Calculated properties

Q: What does r²SCAN+rVV10 give for GeTe (space group No. 166)?
A: The absorption of a small sphere in water (400 to 700 nm) is 5.8 μm²/μm³ and the absorption of a small sphere in water (700 to 1350 nm) is 1.8 μm²/μm³.

Q: What does r2SCAN give for Ca3Ni7Sn2 (space group No. 166)?
A: The absorption of a small sphere in water (400 to 700 nm) is 23 μm²/μm³ and the absorption of a small sphere in water (700 to 1350 nm) is 5.1 μm²/μm³.

Task: estimate the r²SCAN+rVV10 result for Nb2RhSe6 (space group No. 12).
Answer: absorption of a small sphere in water (400 to 700 nm) 10 μm²/μm³ and absorption of a small sphere in water (700 to 1350 nm) 4.7 μm²/μm³

Q: What does r2SCAN give for CaAu3Ga (space group No. 205)?
A: The absorption of a small sphere in water (400 to 700 nm) is 20 μm²/μm³ and the absorption of a small sphere in water (700 to 1350 nm) is 3.2 μm²/μm³.

Q: What does r2SCAN give for Sr2Pt7Al12 (space group No. 174)?
A: The absorption of a small sphere in water (400 to 700 nm) is 19 μm²/μm³ and the absorption of a small sphere in water (700 to 1350 nm) is 4.6 μm²/μm³.

Q: What does r2SCAN give for Pd2CuAu2 (space group No. 12)?
A: The absorption of a small sphere in water (400 to 700 nm) is 21 μm²/μm³ and the absorption of a small sphere in water (700 to 1350 nm) is 4.9 μm²/μm³.

Task: estimate the r2SCAN result for Ca2Rh3Ge (space group No. 166).
Answer: absorption of a small sphere in water (400 to 700 nm) 20 μm²/μm³ and absorption of a small sphere in water (700 to 1350 nm) 4.9 μm²/μm³

Q: What does r2SCAN give for RhPdZn2 (space group No. 225)?
A: The absorption of a small sphere in water (400 to 700 nm) is 18 μm²/μm³ and the absorption of a small sphere in water (700 to 1350 nm) is 6.6 μm²/μm³.